Computed values

Li7AgAuN3 (R3m) by DFT (PBE) → mean electron mass 0.21 electron masses
InS (P63/mmc) by DFT (PBEsol) → mean electron mass 0.13 electron masses [measured: InS (orthorhombic, Pnnm): electron mass 0.4 m_e]
In2AlGaO6 (R3) by r2SCAN meta-GGA → mean electron mass 0.26 electron masses
PbGeF4 (P21) by r2SCAN+rVV10 (remark: doubtful: it relaxed to a cell whose proportions differ from the given one's by over 8%) → mean electron mass 0.97 electron masses
WMoO6 (Pmn21) by rev-vdW-DF2 → mean electron mass 0.77 electron masses
LaNO4 (I41/amd) by DFT (PBE) (remark: doubtful) → mean electron mass 0.92 electron masses
SnGeF4 (C2221) by DFT (PBE) → mean electron mass 0.76 electron masses
W2MoS5Se (Cm) by PBE+D3(BJ) → mean electron mass 0.66 electron masses